When SnGeSiO6 (P312) (-4.5% biaxial strain in the (0001) plane) is calculated with SevenNet-l3i5 (machine-learned potential), the total energy per atom referenced to zero strain is 58.64 meV per atom and the mean in-plane normal stress in the tension-positive convention is -22.29 GPa.
We ran PBEsol on Al₂PSb (Pmc2₁, orthorhombic) (uniaxial ε_[001] = +2.4%, ε_⊥ = 0) and found that its total energy per atom referenced to zero strain is 5.886 meV per atom and its axial stress under uniaxial loading (tensile positive) is 3.170 GPa.
When AlInN2 (P-4m2) (+1% uniaxial strain along [100]) is calculated with optB88-vdW, the total energy per atom referenced to zero strain is 0.884 meV per atom and the axial stress under uniaxial loading (tensile positive) is 2.135 GPa.
When Sn₃GeSi₆ (R3m, rhombohedral) (sheared by +3.38% between the [0001] and [112̄0] axes) is calculated with PET-MAD-S 1.6+D3(BJ) (machine-learned potential), the total energy per atom referenced to zero strain is 2.659 meV per atom and the shear stress is 1.084 GPa.
When ScInAlN3 (P3m1) (-1.5% uniaxial strain along [1-100]) is calculated with LDA, the total energy per atom referenced to zero strain is 2.781 meV per atom and the axial stress under uniaxial loading (tensile positive) is -5.700 GPa.
We ran MACE-MPA-0 (machine-learned potential) on BaSi₂ (P6/mmm, hexagonal) (uniaxially strained by +1% along [112̄0]) and found that its total energy per atom referenced to zero strain is 0.294 meV per atom and its axial stress under uniaxial loading (tensile positive) is 0.376 GPa.
We ran MS1 on PbSnS₂ (R3̄m, rhombohedral) (+0.5% isotropic strain within the (0001) plane) and found that its total energy per atom referenced to zero strain is 0.296 meV per atom and its mean in-plane normal stress in the tension-positive convention is 0.427 GPa.
We ran LDA on Ga2Se2Te (I41md) (+1% uniaxial strain along [001]) and found that its total energy per atom referenced to zero strain is 0.334 meV per atom and its axial stress under uniaxial loading (tensile positive) is 0.394 GPa.
We ran HSE06 on LaAuSn (P6₃mc, hexagonal) (ε_biax = +2% in the (0001) plane, all other strains zero) and found that its total energy per atom referenced to zero strain is 12.70 meV per atom and its mean in-plane normal stress in the tension-positive convention is 3.692 GPa.
We ran r2SCAN+D3(BJ) on cassiterite (SnO₂) (sheared by +1.2% between the [001] and [110] axes) and found that its total energy per atom referenced to zero strain is 0.543 meV per atom and its shear stress is 1.208 GPa.
When RbIn2TlSe4 (P-6m2) (+2% biaxial strain in the (10-10) plane) is calculated with SevenNet-0 (machine-learned potential), the total energy per atom referenced to zero strain is 3.272 meV per atom and the mean in-plane normal stress in the tension-positive convention is 0.882 GPa.
When ZnAl₂O₄ spinel (Fd3̄m, cubic) (uniaxially strained by -2.25% along [111]) is calculated with r2SCAN+D3(BJ), the total energy per atom referenced to zero strain is 5.440 meV per atom and the axial stress under uniaxial loading (tensile positive) is -8.246 GPa.